First-principles data

Compound  Symmetry  System  Theory  Result
orthorhombic Ti5Ga  Cmmm, orthorhombic  uniaxial strain ∥ [001]: +2%  r2SCAN meta-GGA  V/N 16.6 Å³/atom
monoclinic CGeSi  C2/m, monoclinic  -  GGA-PBEsol  electronic DOS in a window of about ±0.2 eV centered on the Fermi energy 0.089 states/eV per atom